Calculated properties

Task: estimate the optB88-vdW result for filled beta-cristobalite-type CsTaN₂ (#227).
Answer: atomic volume 22 A^3/atom